formula & space group & method & remark & result \\
\hline
Ba3BiN & P63/mmc & HSE06 + spin-orbit coupling & - & undoped Seebeck coefficient at 600 K 235 μV/K; undoped Seebeck coefficient at 900 K 143 μV/K \\
Ba3Cd2Sb4 & C2/m & r2SCAN + spin-orbit coupling & The undoped crystal's own electrons and holes change the coefficient by 10 μV/K or more up to 10²⁰ per cm³ at 300 K, up to 10²⁰ at 600 K and up to 10²¹ at 900 K, and the second set's often at heavier doping and lower temperature too. Those values, of which some even have their sign reversed, hang on the overlap, and on giving electrons and holes the same relaxation time. r2SCAN can close a real gap. HSE06 gives these bands no gap & undoped Seebeck coefficient along the second-best conducting direction at 300 K -5 μV/K \\
Bi2GeSe4 & R-3m & HSE06 + spin-orbit coupling & - & intrinsic Seebeck coefficient along the c axis at 300 K -3 μV/K \\
YAgSn2Se4 & P2/m & r2SCAN + spin-orbit coupling & The undoped crystal's own electrons and holes change the coefficient by 10 μV/K or more up to 10¹⁸ per cm³ at 600 K and up to 10¹⁹ at 900 K, and the second set's often at heavier doping and lower temperature too. Those values hang on the gap, and on giving electrons and holes the same relaxation time. r2SCAN usually makes a gap too narrow. HSE06 gives these bands a gap of 0.90 eV & undoped Seebeck coefficient along the second-best conducting direction at 300 K 620 μV/K \\
silver(I) permanganate & P21/c & HSE06 + spin-orbit coupling & - & undoped Seebeck coefficient at 600 K 271 μV/K \\
Ca3Al2Ge2 & Immm & HSE06 + spin-orbit coupling & - & intrinsic Seebeck coefficient along the b axis at 300 K 4 μV/K; intrinsic Seebeck coefficient along the b axis at 600 K 8 μV/K \\
Fe3Al2Si3 & P-1 & r2SCAN + spin-orbit coupling & The undoped crystal's own electrons and holes change the coefficient by 10 μV/K or more up to 10¹⁹ per cm³ at 600 K and up to 10²⁰ at 900 K, and the second set's often at heavier doping and lower temperature too. Those values hang on the gap, and on giving electrons and holes the same relaxation time & Seebeck coefficient α without doping (third most conductive axis, T = 300 K) 114 μV/K \\
titanium diphosphide & Pnma & r2SCAN + spin-orbit coupling & The undoped crystal's own electrons and holes change the coefficient by 10 μV/K or more up to 10²¹ per cm³ at 300 K, up to 10²¹ at 600 K and up to 10²¹ at 900 K, and the second set's often at heavier doping and lower temperature too. Those values, of which some even have their sign reversed, hang on the overlap, and on giving electrons and holes the same relaxation time. r2SCAN can close a real gap & intrinsic Seebeck coefficient along the a axis at 300 K -16 μV/K; intrinsic Seebeck coefficient along the b axis at 600 K -2 μV/K; intrinsic Seebeck coefficient along the b axis at 900 K -4 μV/K \\
BaYAuTe2Se & Cmcm & HSE06 + spin-orbit coupling & - & intrinsic Seebeck coefficient along the a axis at 900 K -8 μV/K \\
HgGa2Se2 & R-3m & r2SCAN + spin-orbit coupling & - & undoped Seebeck coefficient at 600 K -193 μV/K \\
Mg2TiIr5B2 & P4/mbm & r2SCAN + spin-orbit coupling & The undoped crystal's own electrons and holes change the coefficient by 10 μV/K or more up to 10²¹ per cm³ at 300 K, up to 10²¹ at 600 K and up to 10²¹ at 900 K, and the second set's often at heavier doping and lower temperature too. Those values hang on the overlap, and on giving electrons and holes the same relaxation time. r2SCAN can close a real gap & undoped Seebeck coefficient at 300 K 7 μV/K \\
loellingite iron diarsenide & - & HSE06 + spin-orbit coupling & - & undoped Seebeck coefficient at 600 K 391 μV/K; undoped Seebeck coefficient at 900 K 245 μV/K \\